Calculated properties

Formula; Space group; Case; Theory; Remark; Result
HfMoS3Te; P3m1; +2% biaxial strain in the (0001) plane; optB88-vdW; -; average DOS within approximately ±0.2 eV of the Fermi level 0.255 states/eV per atom
Li2ZrWO6; R3; -; GGA-PBE; -; calculated electronic band gap 3.28 eV
Ga₃NAsSb; P3m1; -; PET-MAD-S 1.6 (machine-learned potential); without LO-TO splitting; top zone-centre optical mode 617 cm-1
AlGa₂PAs₂; P3m1; (112̄0)-plane biaxial strain: +0.75%; GGA-PBEsol; without LO-TO splitting; top zone-centre optical mode 408 cm-1
carbon dioxide; P6₂22; pressure: 9 GPa; GGA-PBEsol; doubtful; electron effective mass 0.79 m₀
SnPbSSe; R3m; -; GGA-PBEsol; without LO-TO splitting; top zone-centre optical mode 185 cm-1
manganese tetraboride; Immm; (110)-layered antiferromagnetic order; GGA-PBE; -; "average DOS within approximately ±0.4 eV of the Fermi level 0.304 states/eV per atom; maximum site-projected spin moment 0.000 μB"
InMo₃Se₃; P6₃/m; +3% [112̄0] uniaxial strain, lateral dimensions fixed; GGA-PBE; -; "E(ε) − E(0) 1.540 meV per atom; uniaxial stress σ (positive in tension) 0.826 GPa"
MoNbC₂; Pmm2; (001)-plane biaxial strain: +0.5%; SCAN; -; "average DOS within approximately ±0.2 eV of the Fermi level 0.622 states/eV per atom; avg. Fermi velocity v_F 3.706 10⁵ m/s; E(ε) − E(0) 1.265 meV per atom; average in-plane stress (tensile positive) 3.336 GPa"
RbK₃SeTe₄; R3m; -; HSE06+D3(BJ); -; calculated electronic band gap 1.25 eV
YIn4N5; I4/m; -1.5% biaxial strain in the (001) plane; r²SCAN; -; "harmonic mean of the directional hole effective masses 0.712 m₀; E(ε) − E(0) 6.608 meV per atom; average in-plane stress (tensile positive) -5.341 GPa"
thortveitite-type indium disilicate; -; (100)-plane biaxial strain: +1.5%; GGA-PBE; -; "maximum distance from In to its first-shell neighbors 2.285 Å; lattice strain Δd/d_0 of the (100) planes -1.295 %"